First-principles data

crystal	case	method	remark	result
hydroxylated bixbyite Y2O3(111) with 3.1×10¹⁴ cm⁻² bridging OH groups	reaction O-H* + Ti(NMe2)4 → O-Ti(NMe2)3* + HNMe2 (first ligand exchange), 1.94 nm² surface cell	r2SCAN+rVV10	-	ΔE_ZPE of the TS with respect to the separated reactants -0.08 eV; change in the reaction energy on including ZPE, for separated reactants going to separated products 0.03 eV
glassy La2Si2O7	reaction La-O + NH3 → La-NH2 + H-O of one molecule with one La-O bond, local geometry of one site picked for low-energy transition and final states: 2.16 Å bond from the attacked La (6 O ligands) to the leaving O (bound to 3 La, angles to the bond 127° and 138°)	r2SCAN+rVV10	a learned potential made the glass; rough, as the saddle's unstable mode wasn't resolved; the attacked bond doesn't fully break	ΔZPE‡ relative to the separated gas molecule and glass host 0.00 eV
standard-density a-SiO2 network prepared by the bond-switch technique	reaction Si-O + HCl → Si-Cl + H-O of one molecule with one Si-O bond, for one 1.64 Å Si–O bond chosen for its low-energy transition state, attacked Si coordinated by 4 O, leaving O by 2 Si, Si–O–Si angle 113°	r2SCAN+rVV10	the glass is a bond-switching model; rough, as the saddle's unstable mode wasn't resolved	ΔZPE‡ relative to the separated gas molecule and glass host 0.06 eV
silicon-rich amorphous SiN:H network in which H makes up 13% of the atoms (Si52N56H16 cell)	reaction Si-H + NH3 → Si-NH2 + H2 of one molecule with one Si-H bond, at one 1.49 Å Si–H bond selected for a low transition-state energy, attacked Si coordinated by 2 H and 2 N, leaving H by 1 Si	r2SCAN+rVV10	the glass is a bond-switching model; other bonds change too	ΔZPE‡ relative to the separated gas molecule and glass host 0.00 eV
Si(100)-(2×1), with one F on each dimer atom	etch step Cl(g) → Cl (on its neighbour Si), with none of the surface's bonds parted (the first reaction of Cl• near the Si-Si back bond of (*Si)2SiF2; once the site has reacted with 1 F2), 1.18 nm² cell	r2SCAN+rVV10	its electronic state is in doubt; the etchant has already bound at the start; the saddle may be that of another motion; without the halogen atom's spin-orbit coupling	ZPVE correction to the saddle-point energy relative to isolated reactants 0.00 eV
InN(000-1) with adsorbed H	reaction SiH2(g) + H* → SiH3* (insertion in a surface bond) at a surface N atom, θ_H = 0.75 ML, cell area 1.30 nm²	r2SCAN+rVV10	a structure isn't fully relaxed	ΔE_ZPE of the TS with respect to the separated reactants -0.03 eV; zero-point vibrational energy (ZPVE) correction to the adsorption energy of the reactant before it reacts 0.16 eV; change in the product's energy relative to the separated reactants on including ZPE 0.09 eV
otherwise H-covered 2×1 surface of 3C-SiC(001)	reaction H(g) + CH3* → CH4(g) (abstraction by a radical) at a surface Si atom, H* on an Si next to the site, 1.52 nm² cell	r2SCAN+rVV10	-	ΔE_ZPE of the TS with respect to the separated reactants 0.07 eV; change in the reaction energy on including ZPE, for separated reactants going to separated products 0.20 eV
amorphous InGaZnO4	reaction Ga-O + CH3OH → Ga-OCH3 + H-O of one molecule with one Ga-O bond, at one 1.84 Å bond picked for a low product, with the attacked Ga bonded to 4 O, and the leaving O to 2 Ga and 1 Zn at angles of 111° and 123° to the bond	r2SCAN+rVV10	a learned potential made the glass; other bonds change too; rough, as the saddle's unstable mode wasn't resolved	ΔZPE‡ relative to the separated gas molecule and glass host 0.07 eV
glassy SrTiO3	reaction Ti-O + H2 → Ti-H + H-O of one molecule with one Ti-O bond, one representative 1.74 Å bond forming angles of 111°, 127° and 142° at O, with 5 O ligands on the attacked Ti and 1 Ti and 3 Sr on the leaving O	r2SCAN+rVV10	a learned potential made the glass; other bonds change too; reducing the cations instead may be far more favourable; the attacked bond doesn't fully break	ΔZPE‡ relative to the separated gas molecule and glass host 0.09 eV; ZPE correction to the reaction energy (from the gas-phase molecule and pristine glass) 0.21 eV
glassy SnO2	reaction Sn-O + H2O → Sn-OH + H-O of one molecule with one Sn-O bond, for one 1.97 Å Sn–O bond selected for low product energy, attacked Sn coordinated by 5 O, leaving O by 2 Sn, Sn–O–Sn angle 142°	r2SCAN+rVV10	a learned potential made the glass; other bonds change too; the attacked bond doesn't fully break	ΔZPE‡ relative to the separated gas molecule and glass host 0.02 eV; ZPE correction to the reaction energy (from the gas-phase molecule and pristine glass) 0.13 eV
glassy GeSe	reaction Ge-Se + H2O → Ge-OH + H-Se of one molecule with one Ge-Se bond, for one 2.52 Å Ge–Se bond chosen for its low-energy transition state, attacked Ge coordinated by 3 Se, leaving Se by 2 Ge, Ge–Se–Ge angle 89°	r2SCAN+rVV10	a learned potential made the glass; the attacked bond doesn't fully break; a higher saddle may lie on the way	ΔZPE‡ relative to the separated gas molecule and glass host -0.06 eV
amorphous SiO_x (x = 1.5) in a supercell of composition Si44O66	reaction Si-Si + HCl → Si-Cl + H-Si of one molecule with one Si-Si bond, one 2.42 Å Si–Si bond chosen for a low-energy product, attacked Si bonded to 2 O and 2 Si, leaving Si bonded to 2 O and 2 Si at 102°, 111° and 117° to the bond	r2SCAN+rVV10	the glass is a bond-switching model; other bonds change too; the highest of 3 saddles	ΔZPE‡ relative to the separated gas molecule and glass host 0.05 eV
glassy Hf2Si2O5N2	reaction Si-O + NH3 → Si-NH2 + H-O of one molecule with one Si-O bond, Si–O scission at a site chosen as representative, 1.59 Å bond, target Si bound to 4 O, leaving-group O shared by 1 Si and 1 Hf with a bridging angle of 129°	r2SCAN+rVV10	a learned potential made the glass; the highest of 2 saddles; a higher saddle may lie on the way	ΔZPE‡ relative to the separated gas molecule and glass host 0.04 eV
glassy ZnSnO3	reaction Sn-O + H2 → Sn-H + H-O of one molecule with one Sn-O bond, for one 1.96 Å bond chosen for a low-energy transition state, attacked Sn bonded to 5 O, leaving O bonded to 2 Zn and 1 Sn at 104° and 124° to that bond	r2SCAN+rVV10	a learned potential made the glass; reducing the cations instead may be far more favourable; the attacked bond doesn't fully break; the energy may include a settling of the glass; a higher saddle may lie on the way	ΔZPE‡ relative to the separated gas molecule and glass host 0.07 eV
amorphous Na2Si2O5	reaction Na-O + NH3 → Na-NH2 + H-O of one molecule with one Na-O bond, at one 2.27 Å bond picked for a low transition state, with the attacked Na bonded to 4 O, and the leaving O to 1 Si and 3 Na at angles of 88°, 120° and 139° to the bond	r2SCAN+rVV10	a learned potential made the glass; other bonds change too; rough, as the saddle's unstable mode wasn't resolved; includes a lasting rearrangement of the glass; a higher saddle may lie on the way	ΔZPE‡ relative to the separated gas molecule and glass host 0.04 eV